DFT results

Calculations on the etch step (*Si)2(*SiH)SiF + HF(g) + H2O(g) → (*Si)(*SiH)SiF2 + *SiH + H2O(g) (HF breaking the Si-Si back bond, with H2O as the proton's relay; biaxially strained by -2%) on (2×1) Si(100) with one hydrogen atom chemisorbed on each atom of the surface dimers (cell area 1.14 nm²) with r2SCAN+rVV10 (remark: the saddle covers only a later part of the step) yield a change in outward dipole moment per cell from the initial surface to the transition state of 0.21 e Å, a transition-state Hirshfeld charge of the reacting fluorine atom of -0.17 e and a transition-state Hirshfeld charge of the reacting oxygen atom of -0.10 e.